W substituting for Mo in Ti6MoFe (I4/mmm) (1 in 4) was studied in DFT-r2SCAN, where its substitution energy equals 0.49 eV.
YMnFeGe2 (F222) was studied in DFT-PBEsol, where its ρ equals 7.241 g/cm³, its average nearest-neighbor distance equals 2.496 Å, its mean nearest-neighbour (NN) distance of manganese for a coordination number of 4 equals 2.364 Å and its mean nearest-neighbour (NN) distance of iron for a coordination number of 4 equals 2.364 Å.
Within r2SCAN+D3(BJ), the (010) surface of ordered Ga0.4Al0.6As (Cm) (8.0 Å slab) is found to have an electron affinity χ of 4.06 eV.
Ga at the Zn position (next to 10 Zn) in MgNiZn11 (P-1) (1 in every 22 substituted) was studied in DFT-PBEsol, where its substitution energy equals 0.24 eV.
SrAuSn (Cmcm) was studied in vdW-DF2, where its mean density of states in a window of roughly ±0.4 eV centred on EF equals 0.605 states/eV per atom.
InGaPAs (P2) was studied in DFT-r2SCAN, where its computed largest eigenvalue gap in the neighborhood of the Fermi level equals 0.800 eV and its computed energy gap between occupied and unoccupied states equals 0.800 eV.
Within DFT-PBEsol, neutral antisite Cl on the Au sublattice in AuOCl (R-3) (simulation box of 36 atoms) is found to have a computed largest eigenvalue gap in the neighborhood of the Fermi level of 1.091 eV and a computed energy gap between occupied and unoccupied states of 1.091 eV.
Within DFT (LDA), the (110) surface of In3Se2S2 (C2/m) (14.8 Å slab) is found to have an electron affinity χ of 5.21 eV.
The (11-20) surface of KN3 (R-3m) (6.2 Å slab) was studied in r2SCAN+rVV10, where its ionisation energy equals 4.83 eV.
Sb at the Pb position in TiPdPb (F-43m) (1 in every 8 substituted) was studied in OFR2 (remark: doubtful: it includes the strain energy of another functional's geometry), where its substitution energy equals -0.60 eV.
Within DFT-HSE06, the (010) surface of Ti3Se4 (C2/m) (8.7 Å film) (remark: doubtful: it includes the strain energy of another functional's geometry) is found to have a γ_surf of 0.69 J/m^2.
The (100) surface of SrIrCoSi2 (I-4m2) (8.0 Å film) was studied in DFT-PBEsol, where its γ_surf equals 1.68 J/m^2.
Y3Fe8Ni (R-3m) was studied in HISS (remark: doubtful: the cells may be in different spin or electronic states, so their differences needn't come from the stated change), where its mean density of states in a window of roughly ±0.4 eV centred on EF equals 0.379 states/eV per atom and its degree of spin polarisation around EF equals -28.37 %.
Hf at the Bi position in a sheet of NiBi2F8 (1 in every 6 substituted) was studied in DFT-r2SCAN (remark: not the ground state), where its electron affinity χ equals 4.24 eV.
Within DFT-HSE06, Se substituting for Te (site 1 of 2) in CdZn5S4Te2 (P3m1) (1 in 8) is found to have a computed largest eigenvalue gap in the neighborhood of the Fermi level of 1.215 eV and a computed energy gap between occupied and unoccupied states of 1.215 eV.
The neutral Hf vacancy in HfZr4Ag (P4/mmm) (simulation box of 24 atoms) was studied in DFT-PBEsol, where its mean density of states in a window of roughly ±0.4 eV centred on EF equals 1.101 states/eV per atom.